{"formula": "rhombohedral HfNi₄Al₃", "sg": "#166", "case": "Ge_Al (8-fold site), 1 in every 12 substituted", "xc": "PBEsol", "density of states within about 0.4 eV of the Fermi level [states/eV per atom]": 0.541}
{"formula": "tetragonal CrRh₂Sb", "sg": "#139", "case": "Mo_Cr, 1 in every 8 substituted", "xc": "PBEsol", "substitution energy [eV]": 0.69}
{"formula": "tetragonal CuO", "sg": "#131", "case": "Te_Cu, 1 in every 16 substituted", "xc": "r²SCAN+SOC", "density of states within about 0.4 eV of the Fermi level [states/eV per atom]": 0.587}
{"formula": "triclinic CsTiSeS₂(100) slab", "sg": "#2", "case": "thickness t = 5.4 Å", "xc": "PBEsol", "ionization potential [eV]": 4.87}
{"formula": "HfZrTiS₆", "case": "Cl_S (next to 2 Hf and 1 Zr) in a sheet, doped with 8.33% chlorine", "xc": "PBEsol", "remark": "doubtful", "work function [eV]": 5.38}
{"formula": "trigonal YAgS₂(112̄0) slab", "sg": "#156", "case": "thickness t = 8.0 Å", "xc": "vdW-DF3-opt1", "electron affinity [eV]": 3.14}
{"formula": "tetragonal TiTaV₂Ge₂", "sg": "#99", "case": "Zr_Ta, 1 in every 4 substituted", "xc": "PET-OMat-S (machine-learned potential)", "substitution energy [eV]": -0.74}
{"formula": "monoclinic ZrPd₆Au₂(100) slab", "sg": "#12", "case": "thickness t = 16.8 Å", "xc": "PBEsol", "surface energy [J/m²]": 1.80}
{"formula": "orthorhombic InGa₂AlAs₄", "sg": "#25", "case": "neutral Va_Ga (site 1 of 2), 32-site supercell, all Δμ = 0 relative to the elemental phases", "xc": "SevenNet-0+D3(BJ) (machine-learned potential)", "defect formation energy [eV]": 1.92}
{"formula": "monoclinic Au₃Sn₂Sb(100) slab", "sg": "#15", "case": "thickness t = 10.2 Å", "xc": "r2SCAN", "mean distance to the nearest neighbour [Å]": 2.760, "distance between the film's outermost nuclei [Å]": 6.880, "shortest distance between two atoms [Å]": 2.685}
{"formula": "tetragonal Y₂O₂BrI", "sg": "#99", "case": "nanosheet, 2-layer stack", "xc": "LDA", "cleavage energy [J/m²]": 0.15}
{"formula": "rhombohedral Ga₅P₂Sb₃(112̄0) slab", "sg": "#160", "case": "thickness t = 8.3 Å", "xc": "TASK", "electron affinity [eV]": 3.50}
{"formula": "beta-Li3TaO4", "sg": "C2/c", "case": "Ni substituting for Li (site 1 of 3), 1 in 12", "xc": "HSE06", "lattice constant a [Å]": 8.366, "lattice constant b [Å]": 8.836, "lattice constant c [Å]": 9.184, "mean distance from the doped site to its 4 nearest neighbours [Å]": 2.113, "change in volume per atom [%]": 1.230}
{"formula": "hexagonal Y₅As₃", "sg": "#193", "case": "Hf_Y (15-fold site), 1 in every 20 substituted", "xc": "SG4", "density of states within about 0.4 eV of the Fermi level [states/eV per atom]": 0.694}
{"formula": "monoclinic Sb₂OSSe", "sg": "#12", "xc": "r2SCAN", "hole mass (harmonic mean over directions) [m_e]": 0.899}
{"formula": "monoclinic CsZnInP₂(100) slab", "sg": "#12", "case": "thickness t = 13.3 Å", "xc": "r²SCAN+D3(BJ)-ATM", "ionization potential [eV]": 3.67}
{"formula": "NbSn2Se6", "sg": "C2/m", "xc": "r²SCAN+D3(BJ)", "density [g/cm³]": 5.844, "mean distance to the nearest neighbour [Å]": 2.638, "lattice constant a [Å]": 13.97, "lattice constant b [Å]": 3.699, "lattice constant c [Å]": 9.090, "β of the conventional cell [°]": 103.4}
{"formula": "monoclinic MnFe₄Pt₃Ni₂", "sg": "#12", "case": "Cu_Ni, 1 in every 6 substituted", "xc": "PBEsol", "substitution energy [eV]": 0.28}
{"formula": "hexagonal Sc₃CoIn", "sg": "#194", "xc": "r²SCAN+rVV10", "density of states within about 0.4 eV of the Fermi level [states/eV per atom]": 0.771}
{"formula": "3R-LaCuO₂", "case": "Cr_Cu, 1 in every 8 substituted", "xc": "PBEsol+U", "net spin moment of the cell [μB]": 4.999}
{"formula": "Ta6NbMo", "sg": "Cmmm", "xc": "r²SCAN+SOC", "density of states within about 0.4 eV of the Fermi level [states/eV per atom]": 1.214}
{"formula": "SnSSe", "sg": "R3m", "case": "neutral Se interstitial, 24-atom cell, from the pure elements", "xc": "SOGGA", "remark": "doubtful: it includes the strain energy of another functional's geometry", "defect formation energy [eV]": 0.73}
{"formula": "hexagonal Sc₃Au₂CuZn₃(101̄0) slab", "sg": "#189", "case": "thickness t = 6.1 Å", "xc": "PET-OMat-S (machine-learned potential)", "surface energy [J/m²]": 1.39}
{"formula": "orthorhombic ZrTa₅Mo₆(001) slab", "sg": "#71", "case": "thickness t = 13.6 Å", "xc": "r²SCAN+D3(BJ)+SOC", "remark": "doubtful: it includes the strain energy of another functional's geometry", "surface energy [J/m²]": 3.37}
{"formula": "tetragonal Zr₃AgZn₂", "sg": "#123", "case": "vanadium at the zirconium position (13-fold site), 1 in every 12 substituted", "xc": "MS-PBEl", "remark": "doubtful: it includes the strain energy of another functional's geometry", "substitution energy [eV]": 0.87}
{"formula": "orthorhombic CaSb₂", "sg": "#70", "case": "Bi_Sb (next to 4 Ca and 8 Sb), 1 in every 16 substituted", "xc": "PBEsol", "lattice constant a [Å]": 6.280, "lattice constant b [Å]": 6.287, "lattice constant c [Å]": 33.19, "mean distance from the doped site to its 12 nearest neighbours [Å]": 3.450, "change in volume per atom [%]": 0.706}
{"formula": "GeTe", "case": "(100) slab, ca. 12 Å thick, outermost germanium exchanged for cadmium", "xc": "PBEsol", "work function [eV]": 4.68}
{"formula": "tetragonal CsPbCl₂Br(101) slab", "sg": "#127", "case": "thickness t = 9.4 Å", "xc": "HSE06", "mean distance to the nearest neighbour [Å]": 2.875, "distance between the film's outermost nuclei [Å]": 8.482, "shortest distance between two atoms [Å]": 2.625}
{"formula": "cubic MgTiAuAg(110) slab", "sg": "#216", "case": "thickness t = 4.6 Å", "xc": "r2SCAN", "mean distance to the nearest neighbour [Å]": 2.675, "distance between the film's outermost nuclei [Å]": 2.696, "shortest distance between two atoms [Å]": 2.584}
{"formula": "Sc4Ag2ZnAl", "sg": "R-3m", "case": "neutral Ag vacancy, 32-atom cell, from the pure elements", "xc": "r2SCAN", "defect formation energy [eV]": 1.43}
{"formula": "BaNi₂Si", "case": "(100) slab, ~10 Å thick", "xc": "optPBE-vdW", "work function [eV]": 3.02}
{"formula": "trigonal Ti₂Pd₃Te₈Se₂", "sg": "#156", "case": "neutral Ti_Pd (site 3 of 3), simulation box of 45 atoms", "xc": "r²SCAN+rVV10+SOC", "density of states within about 0.4 eV of the Fermi level [states/eV per atom]": 0.535}